{"formula": "C4H4O2", "sg": "P21", "case": "P = 1.5 GPa", "xc": "PBEsol+D3(BJ)", "mean electron mass [electron masses]": 1.71}
{"formula": "K2FeRuO6", "sg": "R3m", "xc": "HSE06", "largest spin moment on one atom [μB]": 1.897}
{"formula": "Ag7Ni2", "sg": "I4/mmm", "case": "started as Immm", "xc": "r2SCAN", "density [g/cm³]": 10.19, "mean distance to the nearest neighbour [Å]": 2.714, "lattice constant a [Å]": 2.867, "lattice constant c [Å]": 34.59, "shortest distance from Ag to another atom [Å]": 2.691}
{"formula": "Co3Ni3GeSi5", "sg": "Pmm2", "xc": "LDA", "net moment [μB per atom]": 0.09}